DFT results

Q: What does transition-state theory on r2SCAN+rVV10 give for the ligand transfer F* + AlCl3 → Cl* + AlFCl2, which hands Cl to a top Si atom (originally bonded to 3 O and 1 F) on a-SiO2 surface, F surface density 4.1 nm⁻² (lateral cell area of 1.45 nm²) (remark: this method missed its lab check on barriers; a higher saddle may lie on the way; one patch of a glass that a learned potential made; the products lie above the transition state; the surface is metastable, as it has a lower form)?
A: The log10 of the rate per vacant site in s⁻¹ for barrier crossing from the gas phase, 1 Torr and 150 °C is -2.0, the log10 of the rate per vacant site in s⁻¹ for barrier crossing from the gas phase, 1 Torr and 250 °C is -1.4, the log10 of the rate per vacant site in s⁻¹ for barrier crossing from the gas phase, 1 Torr and 350 °C is -1.1, the log10(k/s⁻¹) from the adsorbed state at 150 °C is -0.3, the log10(k/s⁻¹) from the adsorbed state at 250 °C is 2.1 and the log10(k/s⁻¹) from the adsorbed state at 350 °C is 3.7.